First-principles data

- Zr5In3 (space group P63/mcm): r²SCAN volume 23.0 Å³/atom
- Ag8Al7SnTe16 (space group I-4): HSEsol net magnetic moment 0.00 μB/atom
- Rh2O3(II)-type gallium sesquioxide, (100) slab: r²SCAN surface energy 1.35 J/m2
- Han purple (BaCuSi₂O₆) (space group #139), neutral O-site vacancy (V_O): r²SCAN change of the net moment by a vacancy 0.00 μB